Simulation summary

Ta (110)/BeAl2O4 (101) / r2SCAN+rVV10 / interlayer distance at the interface: 1.64 Å
Ni(001) on LaGaO3(010) (orthorhombic perovskite structure) / r2SCAN+rVV10 / interlayer distance at the interface: 1.56 Å
Be (0001)/PtCoO2 (01−12) / r2SCAN+rVV10 / interlayer distance at the interface: 1.36 Å
Ru (0001)/polar orthorhombic hafnia-type HfO2 (100) / r2SCAN+rVV10 / interlayer distance at the interface: 1.69 Å
Co (0001)/MgO (001) / r2SCAN+rVV10 / interlayer distance at the interface: 2.52 Å
Ni (111)/corundum-type In2O3 (0001) / r2SCAN+rVV10 / interlayer distance at the interface: 2.00 Å
Co(0001) on SrO-ended SrTiO3(001) (cubic perovskite structure) / r2SCAN+rVV10 / interlayer distance at the interface: 2.46 Å
Ir (111)/Ta3N5 (110) / r2SCAN+rVV10 / interlayer distance at the interface: 1.76 Å
Ru (0001)/Mg2SiO4 (100) / r2SCAN+rVV10 / interlayer distance at the interface: 2.28 Å
Zn (0001)/Mg-terminated KMgF3 (001) / r2SCAN+rVV10 / interlayer distance at the interface: 2.94 Å
Bi (0001)/MgF2 (101) / r2SCAN+rVV10 / interlayer distance at the interface: 2.95 Å
RuAl (110)/Al-terminated V2AlC (0001) / r2SCAN+rVV10 / interlayer distance at the interface: 2.18 Å
Ta (110)/Nb2O5 (111) / r2SCAN+rVV10 / interlayer distance at the interface: 1.11 Å
TiAl (101)/Pd-terminated PdCoO2 (0001) / r2SCAN+rVV10 / interlayer distance at the interface: 1.98 Å
Pt(001) on Ti5Si3(10−10) (Mn5Si3 structure) / r2SCAN+rVV10 / interlayer distance at the interface: 1.66 Å
Pt (111)/Ta2O5 (111) / r2SCAN+rVV10 / interlayer distance at the interface: 1.95 Å